Calculated properties

Ta₅GeSi₂ (space group I4/mcm) | DFT (r2SCAN) | mean atomic volume 16.0 Å^3/atom